DFT results

With DFT-PBEsol, we obtain for one Cr adatom at the triangular-microfaceted B step of the Al(111) surface (remark: the adatom is metastable, as it's lower once it enters or rearranges the surface) a step-foot site energy referenced to the terrace of -0.959 eV.

With RPBE, we obtain for one Pd adatom at the triangular-microfaceted B step of the Pt(111) surface (remark: the program warned about an electronic state) a step-foot site energy referenced to the terrace of -0.452 eV.